Computed values

Crystal & Symmetry & System & Method & Remark & Result \\
\hline
hydroxylated monoclinic ZrO$_{2}$ (001) slab, 7.5 bridging OH per nm² & - & etch step *Zr + *OH + HF(g) → *Zr-F + H2O(g) (HF turning OH into H2O), A = 1.07 nm² per surface cell & RPBE//r²SCAN+rVV10 & not checked against measurements; a better way to the gas may need less & overall activation barrier including product desorption (maximum energy increase from any state to a subsequent one) 0.16 eV \\
amorphous oxide with a metal composition of In:Ga:Zn = 4:2:3 & - & In atom (bonded to 6 O at 2.11 to 2.23 Å), defect-free, melt-quenched sample 6 & DFT (r2SCAN) & such values missed their lab check, which had only other elements; a learned potential made the glass & ¹¹⁵In quadrupolar coupling constant C_Q -111 MHz; electric-field-gradient (EFG) asymmetry η 0.14 \\
gaseous CHF=CF⁺ & - & singlet, cation of: 1,2-difluorovinyl radical & ωB97X-D3(BJ) & a ground state's spin is unsure & shortest C–F bond length 1.211 Å; longest C-F bond 1.295 Å; d(C–C) 1.298 Å; C–H bond length 1.099 Å \\
pair of neutral Ba and Au atoms in vacuum & - & vs. E$_{cm}$, classical scattering on the repulsive part of V(r), lowest state found & scalar-relativistic r²SCAN & not checked against measurements & transport cross-section σ$_{tr}$ at E = 100 eV 5.81 Å²; transport cross-section σ$_{tr}$ at E = 300 eV 3.88 Å²; transport cross-section σ$_{tr}$ at E = 1000 eV 2.30 Å²; transport cross-section σ$_{tr}$ at E = 3000 eV 1.29 Å² \\
amorphous In-Ga-Zn oxide (In:Ga:Zn = 1:3:2) & - & Zn atom (neighbours O at 1.89, 1.90, 2.12 and 2.19 Å; nearest metal Ga at 2.87 Å; 3.87 Å from the defect) at an O vacancy (charge +1; the missing O was bonded to 2 Ga and 1 Zn; nearest metals Ga at 1.9 Å, Ga at 1.9 Å, Zn at 2.8 Å, Ga at 3.2 Å and Ga at 3.3 Å) & LAK on r²SCAN geometries & not checked against measurements; a learned potential made the glass; the isotropic part lacks core polarization; this form is never the stable one in HSE06 & Fermi contact term a$_{iso}$ for ⁶⁷Zn -5.6 MHz; ⁶⁷Zn hyperfine tensor eigenvalue closest to zero -5.4 MHz; principal ⁶⁷Zn hyperfine coupling constant of intermediate magnitude -5.6 MHz; largest-magnitude principal value of the ⁶⁷Zn hyperfine tensor -5.9 MHz \\
LiPd2Sn & Fm-3m & r2SCAN structure & DFT (r2SCAN) & the lattice has imaginary phonons at 295 K in one or more functionals & resistivity–mean free path product, constant-λ approximation 8.28 ×10⁻¹⁶ Ω m² \\
the gas-phase dissociative ionization e⁻ + CoF(NH2) → Co(NH2) + F⁺ + 2 e⁻ & - & - & r²SCAN-D4//ωB97X-D3(BJ) & not checked against measurements; an electronic state is unsure & thermochemical threshold at 0 K 23.03 eV \\
CH3N(CH3)CHC(CH3)O adsorbed on Ni-terminated δ-Ni2Si(100) (axes b < a < c) & - & - & optB88-vdW//rev-vdW-DF2 & the same calculation in rev-vdW-DF2 missed its lab check & formation energy relative to CH$_{4}$(g), H$_{2}$O(g), NH$_{3}$(g) and H$_{2}$(g) 3.54 eV \\
the aqueous equilibrium [Ga(H2O)6]³⁺ + C6H5N3 ⇌ [Ga(C6H5N3)(H2O)5]³⁺ + H2O & - & ligand, in any protonation state: benzotriazole & ωB97M-V/SMD//B3LYP-D4 with no outer waters & this method missed its lab check; the method's mean absolute error on like measurements is 8.1 log units & log10 of the complex formation constant at 25 °C 0.9; standard free energy of reaction (ΔG°_r, 25 °C) -5.0 kJ/mol \\
2-atom antimony nucleus on the clean GaN(10-10) surface & - & best structure from the search, no reaction with the substrate & rev-vdW-DF2 & the same calculation in r2SCAN+rVV10 missed its lab check & E$_{b}$ = [n E$_{adatom}$/slab − E$_{cluster}$/slab − (n − 1) E$_{slab}$]/n 0.78 eV; binding energy of one atom to the rest of the adsorbed cluster, relative to an isolated adatom (positive if bound) 1.56 eV; E$_{b}$/n relative to isolated gas-phase atoms (positive = bound) 3.23 eV \\
adsorbed-state dissociation Al(N(CH3)2)Cl2* → AlCl2* + N(CH3)2* on CoAl(110) terminated by both Al and Co & - & - & optB88-vdW//rev-vdW-DF2 & this method puts whole depositions too far uphill & Δ$_{r}$E for separately adsorbed species 0.35 eV \\
bixbyite In2O3 & Ia-3 & interstitial As, in the lowest form on its migration path & hybrid DFT (HSE06) & a rival form or path lies close; not checked against measurements & lowest principal value of the elastic dipole tensor for q = +3, E$_{F}$ = E$_{VBM}$ (positive = expansive) 16.8 eV; middle eigenvalue of the elastic dipole tensor, charge state +3, E$_{F}$ at the valence band maximum (positive for lattice expansion) 16.8 eV; highest principal component of the elastic dipole tensor, P$_{max}$ (charge state +3, Fermi level at the valence band maximum, positive for expansion of the host) 29.1 eV \\
RuAl (ruthenium monoaluminide) & Pm-3m, #221 & Ru-site Zn & optB86b-vdW on r²SCAN geometries & not checked against measurements & defect formation energy of dissolved Zn, chemical potentials fixed by bulk Zn and bulk Ru 0.42 eV \\
freestanding (100)-oriented antipolar Pbca Hf$_{0.5}$Zr$_{0.5}$O$_{2}$ thin film with a thickness of 2 cation layers & - & clean slab, Hf and Zr on alternating planes, indexed to a 10.0 × 5.2 × 5.1 Å bulk cell & r²SCAN+rVV10 & not checked against measurements; the k-mesh can miss a band edge & mean ionization potential (IP) of the top and bottom surfaces 7.49 eV; χ (mean of both faces) 3.22 eV; calculated E$_{g}$ (counting any surface states) 4.27 eV \\
gas-phase reaction MoCl3(OH)2 → MoCl2(OH)2 + Cl & - & - & r²SCAN-D4//PBE0-D3(BJ) & - & reaction enthalpy for bond cleavage at 298 K 268.8 kJ/mol \\
third transition state in the aqueous cleavage of the Si-O bond of Si(OH)3-OB(OH)2 (a cluster model of borosilicate glass) by HF2⁻ & - & 3 further explicit waters, etchant at 1 mol/L, associative path; at this point: Si-O breaks & B3LYP-D4/C-PCM & - & r(Si–O_leaving) 2.247 Å; modulus of the imaginary frequency ω$_{i}$ 121 cm⁻¹ \\
Cl loss from cyclic C(CH$_{2}$CH$_{3}$)(SiCl$_{2}$)CHCHCHCH* to cyclic C(CH$_{2}$CH$_{3}$)(SiCl)CHCHCHCH* and adsorbed Cl on Si-terminated NiSi$_{2}$(111) & - & - & harmonic transition-state theory on r²SCAN+rVV10//rev-vdW-DF2 & the same calculation in rev-vdW-DF2 missed its lab check on barriers & log10 of the rate constant of the forward reaction in s⁻¹ at 200 °C 3.4; log10 of the rate constant of the forward reaction in s⁻¹ at 300 °C 5.1; log10 of the rate constant of the forward reaction in s⁻¹ at 400 °C 6.2; 300 °C reverse rate constant per site at unit coverages, log10(k/s⁻¹) 1.7 \\
the gas-phase reaction AlH2(OSiMe3) → AlH + SiMe3(OH) & - & - & transition-state theory on ωB97M-V//PBE0-D3(BJ) & not checked against measurements & log10[k∞(200 °C)/s⁻¹] -21.7; log10[k∞(300 °C)/s⁻¹] -15.6; log10[k∞(400 °C)/s⁻¹] -11.4 \\
Al$_{3}$Ta (tantalum trialuminide) & I4/mmm, #139 & Ta_Al–Al_i complex, lowest-energy configuration found, D0_22 structure & RPBE + dilute-defect thermodynamics & not checked against measurements & apparent defect formation energy at 300 °C, stoichiometric composition 5.48 eV; apparent activation energy of defect formation at 300 °C for a 0.2 at.% Al excess 6.64 eV; apparent activation energy of defect formation at 300 °C for a 0.2 at.% Ta excess 4.61 eV \\
gas-phase MoO$_{2}$Cl$_{2}$ + Zn(C$_{2}$H$_{5}$)$_{2}$ ligand-exchange product complex before dissociation into MoO$_{2}$(C$_{2}$H$_{5}$)Cl and Zn(C$_{2}$H$_{5}$)Cl & - & 2S+1 = 1 & PBE0-D3(BJ)//ωB97X-D3(BJ) & not checked against measurements & relative enthalpy ΔH at 298 K (isolated reactants taken as zero) -99.9 kJ/mol \\
otherwise H-passivated Si(001)-(2×1) surface & - & band of the Ge-N stretch of NH2 bonded to Ge (mixed with the wag of NH2 bonded to Ge; the higher in wavenumber of 2 such; one mode per cell) at the reacting site after the step NH3(g) → NH2* + H* (at the two atoms of one dimer (bare Ge and bare Ge)), A$_{cell}$ = 2.4 nm² & rev-vdW-DF2 & the product may have lower forms & harmonic vibrational frequency 646 cm⁻¹ \\
Si–Cl bond scission in SiCl(OH)$_{2}$-Cl by F⁻(aq) & - & with 3 extra explicit water molecules and 1 M etchant, via an associative route & ωB97M-V/C-PCM//B3LYP-D4 & this method missed its lab check & reactant-complex free energy at 25 °C, referenced to the free reactants -6.9 kJ/mol; free energy of the Si–F bond-forming transition state TS1 relative to the isolated reactants at 25 °C 19.9 kJ/mol; ΔG$_{IM}$ relative to the sum of the isolated reactants (adduct intermediate, T = 25 °C) -50.0 kJ/mol; free energy of the second transition state (Si–Cl bond breaking) relative to the isolated reactants at 25 °C -47.2 kJ/mol; ΔG of the product complex vs. separated reactants (25 °C) -90.5 kJ/mol \\
a-Si$_{3}$N$_{4}$ & - & one H2 molecule, single-cell bottleneck, center-to-nearest-atom distance 1.38 Å in the pristine glass, closest approach 1.92 Å between H and N & r²SCAN on r²SCAN+rVV10 geometries & not checked against measurements; a learned potential made the glass; for the intact gas, which may also react with the glass; the gas reacts beyond the saddle & gas permeation barrier, taken as the maximum insertion energy along the easiest path through the glass with respect to the free gas 2.81 eV; diffusion barrier (highest point on the lowest-barrier path through the glass, relative to the lowest-energy site) 2.63 eV \\
decomposition of adsorbed CH$_{3}$C(O)$_{2}$CHC(CH$_{3}$)O to adsorbed CH$_{3}$C(CH)O and adsorbed CH$_{3}$C(O)O on the Cu(111) surface & - & - & r²SCAN+rVV10//rev-vdW-DF2 & the same calculation in rev-vdW-DF2 missed its lab check & E$_{a}$ from the adsorbed reactant 0.45 eV \\